{"compound": "C3 Cr2 V2", "space_group": "C2/m, #12", "method": "r²SCAN", "rms displacement of C along the a axis at 298 K [Å]": 0.061, "rms displacement u_rms of C along [010] at T = 298 K [Å]": 0.057, "rms vibrational amplitude of carbon in the c direction at 298 K [Å]": 0.061}
{"compound": "Cd3 Mg2 Se5", "space_group": "I-4m2, #119", "method": "r2SCAN+rVV10", "rms vibrational amplitude of magnesium in the c direction at 298 K [Å]": 0.131, "√⟨u_⊥c²⟩ of Mg at 298 K [Å]": 0.128, "rms vibrational amplitude of cadmium in the c direction at 298 K [Å]": 0.143, "√⟨u_⊥c²⟩ of Cd at 298 K [Å]": 0.140, "rms vibrational amplitude of selenium in the c direction at 298 K [Å]": 0.123, "√⟨u_⊥c²⟩ of Se at 298 K [Å]": 0.121}
{"compound": "ZnC2O4N4H6 (zinc hydrazinecarboxylate)", "space_group": "Pc, #7", "method": "r2SCAN+rVV10", "rms displacement of H along the a axis at 298 K [Å]": 0.189, "rms displacement u_rms of H along [010] at T = 298 K [Å]": 0.183, "rms vibrational amplitude of hydrogen in the c direction at 298 K [Å]": 0.185}
{"compound": "Cu(HSeO3)2·2H2O", "space_group": "P21/c, #14", "method": "r2SCAN+rVV10", "rms displacement of Se along the a axis at 298 K [Å]": 0.101, "rms displacement u_rms of Se along [010] at T = 298 K [Å]": 0.105, "rms vibrational amplitude of selenium in the c direction at 298 K [Å]": 0.091, "rms displacement of O along the a axis at 298 K [Å]": 0.132, "rms displacement u_rms of O along [010] at T = 298 K [Å]": 0.138, "rms vibrational amplitude of oxygen in the c direction at 298 K [Å]": 0.115}